First-principles data

| Compound | Symmetry | Theory | Luminous transmittance T_lum for a 10 nm thin film [%] |
|---|---|---|---|
| CaCuP₂ | Fmm2 | r2SCAN | 54 |
| AlRhO₂ | P6₃/mmc | r2SCAN | 55 |
| BaNi2Rh | Pmmn | r2SCAN | 27 |
| Pt₃In₂Ga₂ | C2/m | r2SCAN | 33 |